| Compound | Symmetry | Theory | Bulk modulus [GPa] |
|---|---|---|---|
| Nb3TaN4 | P-6m2 | PET-OMat-S (machine-learned potential) | 331 |